{"compound": "HfTi4S5Se5", "space_group": "P3m1", "method": "GGA-PBE", "remark": "doubtful: it includes the strain energy of another functional's geometry", "ΔH_f [eV atom⁻¹]": -1.25}
{"compound": "Hg2MoO4", "space_group": "I4/mmm, No. 139", "method": "GGA-PBE", "ΔH_f [eV atom⁻¹]": -0.95}
{"compound": "Pb2NbSnO6", "space_group": "P4/mmm, No. 123", "method": "PW91", "remark": "doubtful: it includes the strain energy of another functional's geometry", "ΔH_f [eV atom⁻¹]": -1.68}
{"compound": "Sb2Al2P3As", "space_group": "Amm2, No. 38", "method": "revPBE", "remark": "doubtful: it includes the strain energy of another functional's geometry", "ΔH_f [eV atom⁻¹]": 0.00}
{"compound": "TiTaSi4", "space_group": "F222, No. 22", "method": "PET-MAD-S 1.6 (machine-learned potential)", "ΔH_f [eV atom⁻¹]": -0.51}
{"compound": "Eu2Mn2RuGe5", "space_group": "Ibam, No. 72", "method": "PBE+U", "ΔH_f [eV atom⁻¹]": -0.33}
{"compound": "RuCoIrPdSi8", "space_group": "Pmm2, No. 25", "method": "r²SCAN", "remark": "doubtful: it includes the strain energy of another functional's geometry", "ΔH_f [eV atom⁻¹]": -0.37}
{"compound": "CdI2", "system": "atomically thin sheet", "method": "PET-MAD-S 1.6 (machine-learned potential)", "ΔH_f [eV atom⁻¹]": -0.86}
{"compound": "Na2CoGeO4", "space_group": "Pmn21, No. 31", "system": "ferromagnetic", "method": "WC", "remark": "doubtful: it includes the strain energy of another functional's geometry", "ΔH_f [eV atom⁻¹]": -1.45}
{"compound": "TiTaW2", "space_group": "Pmmm", "method": "LAK", "remark": "doubtful: it includes the strain energy of another functional's geometry", "ΔH_f [eV atom⁻¹]": 0.08}
{"compound": "CaAl2HfO6", "space_group": "R32, No. 155", "method": "MACE-MPA-0+D3(BJ) (machine-learned potential)", "ΔH_f [eV atom⁻¹]": -3.32}
{"compound": "Cd3HgZnSe5", "space_group": "Cc, No. 9", "method": "PET-OMAD-S (machine-learned potential)", "ΔH_f [eV atom⁻¹]": -0.51}
{"compound": "NbTaSTe3", "space_group": "P3m1, No. 156", "method": "r2SCAN+rVV10", "ΔH_f [eV atom⁻¹]": -0.64}
{"compound": "SrAg2Ga", "space_group": "R-3m", "method": "rSCAN", "remark": "doubtful: it includes the strain energy of another functional's geometry", "ΔH_f [eV atom⁻¹]": -0.26}
{"compound": "KBaHfNbO6", "space_group": "F-43m, No. 216", "method": "GGA-PBEsol", "ΔH_f [eV atom⁻¹]": -3.09}
{"compound": "La2CdGeO6", "space_group": "P4/mmm", "method": "MACE-MPA-0 (machine-learned potential)", "ΔH_f [eV atom⁻¹]": -2.30}
{"compound": "Ti3Ta3C4N2", "space_group": "P4mm, No. 99", "method": "GGA-PBEsol", "remark": "doubtful: it includes the strain energy of another functional's geometry", "ΔH_f [eV atom⁻¹]": -1.09}
{"compound": "Sr2BiNbO6", "space_group": "Amm2, No. 38", "method": "r2SCAN+rVV10", "ΔH_f [eV atom⁻¹]": -2.57}
{"compound": "Mg14AlGa", "space_group": "P-6m2, No. 187", "method": "GGA-PBE", "ΔH_f [eV atom⁻¹]": -0.01}
{"compound": "Mg5ZnTe6", "space_group": "P31m, No. 157", "method": "r²SCAN", "ΔH_f [eV atom⁻¹]": -0.97}
{"compound": "Mo4S3Se4Te", "space_group": "Pm, No. 6", "method": "DFT-LDA", "remark": "doubtful: it includes the strain energy of another functional's geometry", "ΔH_f [eV atom⁻¹]": -0.76}
{"compound": "BiRuTi2O6", "space_group": "R3", "method": "GGA-PBE", "remark": "doubtful: it includes the strain energy of another functional's geometry", "ΔH_f [eV atom⁻¹]": -1.94}
{"compound": "Zn5S2Se3", "space_group": "I-4m2, No. 119", "method": "r²SCAN", "remark": "doubtful: it includes the strain energy of another functional's geometry", "ΔH_f [eV atom⁻¹]": -0.89}
{"compound": "Ga3AlAsSb3", "space_group": "P3m1, No. 156", "method": "DFT-LDA", "remark": "doubtful: it includes the strain energy of another functional's geometry", "ΔH_f [eV atom⁻¹]": -0.13}